Au2Te3Se in P-1
functional: r2SCAN+rVV10
average QTAIM atomic volume of Au: 22.6 Å3
average QTAIM atomic volume of Te: 27.6 Å3
average QTAIM atomic volume of Se: 24.4 Å3

Sn3SeS2 in #164
functional: r2SCAN+rVV10
average QTAIM atomic volume of Sn: 22.5 Å3
average QTAIM atomic volume of Se: 29.6 Å3
average QTAIM atomic volume of S: 26.4 Å3

Mg2Au2SbAs in #6
functional: r2SCAN
average QTAIM atomic volume of Mg: 6.4 Å3
average QTAIM atomic volume of Au: 29.4 Å3
average QTAIM atomic volume of Sb: 30.3 Å3
average QTAIM atomic volume of As: 26.4 Å3

ordered Sr0.75Ca0.25Pd2 in #160
functional: r2SCAN
average QTAIM atomic volume of Sr: 17.7 Å3
average QTAIM atomic volume of Ca: 13.9 Å3
average QTAIM atomic volume of Pd: 21.4 Å3